Simulation summary

Compound, Space group, Functional, Result
CoInSn, "Fddd, orthorhombic", r²SCAN, log moment slope with log volume 8.58; hydrostatic bulk modulus 72.9 GPa
CoFe, "Fd-3m, cubic", r²SCAN, absorption of a small sphere in water (400 to 700 nm) 16 μm²/μm³; absorption of a small sphere in water (700 to 1350 nm) 5.1 μm²/μm³
Ti2Ni2GaSb, I-42d, r2SCAN shifted to the HSE06 gap, refractive index at 589 nm (across c) 5.00; refractive index at 589 nm (along c) 4.29
MgSbSn, "P21/m, monoclinic", r2SCAN+rVV10, nearest neighbours (Sn–Sb) 2.82 Å; nearest neighbours (Mg–Sb) 2.97 Å